Simulation summary

At the r2SCAN meta-GGA level, an O atom (bonded to 1 In and 3 Ga; to 1 In and 2 Ga without the defect; 2.96 Å from the defect) at interstitial H (charge -1; as H on metal; nearest metals In at 1.8 Å, In at 2.1 Å, Ga at 2.7 Å, In at 3.2 Å and Ga at 3.4 Å) in In-Ga-O in the amorphous phase (In:Ga at. ratio 1:1) (remark: such values missed their lab check; a learned potential made the glass; usually not the lowest form at this charge; includes a lasting rearrangement of the glass) shows a quadrupole coupling C_Q of ¹⁷O of 1.58 MHz and a field-gradient asymmetry η of 0.29.

According to GGA-PBEsol, the band of the O-H stretch of hydrogen-bonded OH bonded to Si (the 2nd highest in wavenumber of 3 such; one mode per cell) at the reacting site after the step O-H* + SiMe3(OMe) → O-SiMe2(OMe)* + CH4 on a-SiO2 surface at a coverage of 4.1 OH/nm² (1.5 nm² surface cell) (remark: not checked against measurements; one small patch, and a learned potential made the glass; the product may have lower forms; rough, from few k-points) has an infrared intensity (per cell, summed over both in-plane directions) of 1800 km/mol.

According to transition-state theory on RPBE//r²SCAN+rVV10, the etch step (*N)2(*NH)SiH + HF(g) + H2O(g) → (*N)2SiHF···*NH2 + H2O(g) (HF adding across the Si-N back bond (to *NH), with H2O as the proton's relay) on β-Si3N4(0001) slab capped with 6.0 NH2/nm² and 6.0 NH/nm² (cell area 1.50 nm²) (remark: r2SCAN+rVV10 missed its lab check on barriers) has a log10 of the rate constant of crossing the barrier in s⁻¹ (from the adsorbed state, 25 °C) of -7.0, a log10 of the rate constant of crossing the barrier in s⁻¹ (from the adsorbed state, 250 °C) of 1.3 and a log10 of the rate constant of crossing the barrier in s⁻¹ (from the adsorbed state, 600 °C) of 5.6.

According to rev-vdW-DF2, an ordered monolayer of the thiol C11H24OS (R-SH → RS* + H*, R = 11-hydroxyundecyl, H* on a surface anion) on unfunctionalized AlN(10-10) (areal density 2.59 nm⁻², 2-molecule supercell) (remark: this kind of calculation missed its lab check; such tilts were far too large) has a mean tilt of the tails from the surface normal of 62.5 degrees.